DFT results

CuSc<sub>2</sub>O<sub>4</sub> (P2<sub>1</sub>/c, #14) by r²SCAN => energy of formation -2.91 eV per atom
Nb2VO5 (Cc) by r²SCAN+U => energy of formation -2.67 eV per atom
La<sub>2</sub>Zn<sub>2</sub>BN<sub>3</sub> (C2/m, #12) by r²SCAN => energy of formation -1.13 eV per atom
GaHfSbO<sub>6</sub> (P312, #149) by r²SCAN+rVV10 => energy of formation -2.50 eV per atom
Nb3C2Sb (P63/mmc) by r²SCAN => energy of formation -0.49 eV per atom
ScGaO2 (P21/c) by r²SCAN => energy of formation -2.73 eV per atom
ScHf<sub>3</sub>N<sub>5</sub> (Cm, #8) by r²SCAN => energy of formation -1.94 eV per atom
MgFe3Cu2Al4 (P4/mmm) by r²SCAN+rVV10 => energy of formation -0.18 eV per atom
MnInO<sub>2</sub>(BO<sub>3</sub>) (P3, #143) by r²SCAN+U => energy of formation -2.14 eV per atom
Cu<sub>2</sub>WO<sub>6</sub> (P2<sub>1</sub>, #4) by r²SCAN => energy of formation -1.32 eV per atom
CaSn2Se4F2 (R-3m) by r²SCAN+rVV10 => energy of formation -1.65 eV per atom
LaBiZnO<sub>4</sub> (P-42<sub>1</sub>m, #113) by r²SCAN+rVV10 => energy of formation -2.25 eV per atom
Mo<sub>2</sub>SbO<sub>6</sub> (P4<sub>2</sub>/mnm, #136) by r²SCAN+U => energy of formation -1.91 eV per atom
Be<sub>2</sub>O(CN<sub>2</sub>) (P-4m2, #115) by r²SCAN => energy of formation -1.31 eV per atom
BaIrTe<sub>3</sub> (P2<sub>1</sub>/c, #14) by r²SCAN => energy of formation -0.92 eV per atom
AgCo<sub>2</sub>O<sub>4</sub> (P2/c, #13) by r²SCAN+U => energy of formation -0.89 eV per atom
NbSeF<sub>2</sub> (P-1, #2) by r²SCAN+rVV10 => energy of formation -2.40 eV per atom
AgGeF<sub>3</sub> (P3, #143) by r²SCAN => energy of formation -1.91 eV per atom
ScGa<sub>3</sub>O<sub>6</sub> (C2/m, #12) by r²SCAN => energy of formation -2.52 eV per atom
In<sub>4</sub>As<sub>2</sub>S<sub>3</sub> (P1, #1), NM calculation by r²SCAN+rVV10 => energy of formation -0.53 eV per atom
K<sub>3</sub>Mn<sub>5</sub>Al<sub>2</sub>O<sub>14</sub> (Cm, #8) by r²SCAN+rVV10 => energy of formation -2.38 eV per atom
Sr<sub>2</sub>SnI<sub>3</sub> (P-3m1, #164) by r²SCAN+rVV10 => energy of formation -1.59 eV per atom
MgTe<sub>2</sub>I<sub>6</sub> (Fddd, #70) by r²SCAN+rVV10 => energy of formation -0.33 eV per atom
Hg<sub>5</sub>GaP<sub>2</sub>O (I2<sub>1</sub>2<sub>1</sub>2<sub>1</sub>, #24) by r²SCAN+rVV10 => energy of formation -0.15 eV per atom
MgTa<sub>2</sub>O<sub>5</sub> (Cmc2<sub>1</sub>, #36) by r²SCAN => energy of formation -2.93 eV per atom
K<sub>4</sub>Mg<sub>2</sub>OsTaO<sub>6</sub>F<sub>6</sub> (I4/mmm, #139) by r²SCAN+U+rVV10 => energy of formation -2.90 eV per atom
AgAl<sub>3</sub>O<sub>5</sub> (C2/m, #12) by r²SCAN => energy of formation -2.74 eV per atom
NiTiTe4 (P-3m1) by r²SCAN+rVV10 => energy of formation -0.52 eV per atom
GeTeSe (I4<sub>1</sub>/a, #88) by r²SCAN+rVV10 => energy of formation -0.10 eV per atom
CrMn4B3 (I4/mcm) by r²SCAN => energy of formation -0.29 eV per atom
RuV2O6 (P-1) by r²SCAN+U => energy of formation -1.86 eV per atom
SnO (P2<sub>1</sub>/c, #14) by r²SCAN+U+rVV10 => energy of formation -1.43 eV per atom [experimental value: SnO (P4/nmm): formation enthalpy -285.8 kJ/mol (298 K)]